Calculated properties

Formula & Case & Theory & Remark & Result \\
\hline
hydroxylated monoclinic HfO2(001), with 7.6 bridging OH per nm² & reaction O-H* + AlMe3 → O-AlMe2* + CH4 (first ligand exchange), 1.06 nm² cell & transition-state theory on rev-vdW-DF2//r²SCAN+rVV10 & r2SCAN+rVV10 missed its lab check on barriers & log_10 k(100 °C) for barrier crossing by the adsorbed reactant (k in s⁻¹) 9.4; log_10 k(200 °C) for barrier crossing by the adsorbed reactant (k in s⁻¹) 10.3; log_10 k(300 °C) for barrier crossing by the adsorbed reactant (k in s⁻¹) 10.9; log_10 k(400 °C) for barrier crossing by the adsorbed reactant (k in s⁻¹) 11.3 \\
gaseous AlH2(OtBu) & name: (tert-butoxo)dihydridoaluminium & binary-encounter-Bethe (BEB) theory on Hartree-Fock orbitals with an ωB97M-V threshold & not checked against measurements & σ$_{ion}$ (total, electron impact, 12 eV) 0.303 Å²; σ$_{ion}$ (total, electron impact, 15 eV) 1.49 Å²; σ$_{ion}$ (total, electron impact, 20 eV) 4.93 Å²; σ$_{ion}$ (total, electron impact, 30 eV) 10.1 Å²; σ$_{ion}$ (total, electron impact, 50 eV) 14.3 Å²; σ$_{ion}$ (total, electron impact, 70 eV) 15.3 Å² \\
amorphous SiO$_2$ with 4.1×10¹⁴ OH/cm² & reaction O-H* + Ru(cymene)(chd) → O-Ru(chd)(cymene·H)* (Ru(cymene)(chd) = (1,3-cyclohexadiene)(p-cymene)ruthenium) at a full inhibitor layer of (dimethylamino)trimethylsilane (bound by SiMe3(NMe2) + H* → SiC3H9* + C2H7N; 2.8 per nm²), less one molecule per cell,, cell footprint 1.45 nm² & r²SCAN+rVV10 & one patch of a glass that a learned potential made; the slab has a lower form & TS bond length of the reacting H–C pair 1.36 Å; TS bond length of the reacting Ru–O pair 2.33 Å; TS bond length of the reacting O–H pair 1.30 Å; TS bond length of the reacting Ru–C pair 2.93 Å \\
the reaction AlH(CH3)2* + TiI4* → AlH(CH3)2I* + TiI3* on Al-terminated Al3Ti(110) & - & harmonic transition-state theory on rev-vdW-DF2 & this method missed its lab check on barriers & log10 of the forward rate constant in s⁻¹ at 200 °C, per site at unit coverages 11.7; log10 of the forward rate constant in s⁻¹ at 300 °C, per site at unit coverages 11.9; log10 of the forward rate constant in s⁻¹ at 400 °C, per site at unit coverages 12.1 \\